r²SCAN on r²SCAN+rVV10 geometries gives a surface Mo atom (bonded to 10 Mo, and to C and S of the adsorbate; 0.2 Å above the adsorbate-free surface's top heavy atom) beside reacted thiophene (rearranged) on adsorbate-free Mo(110) (coverage 0.89 per nm²) (remark: other products may be lower) a ground-state Bader charge of Mo of 0.45 e and a Q_Bader of Mo (final state, incl. core-hole charge) of -0.02 e.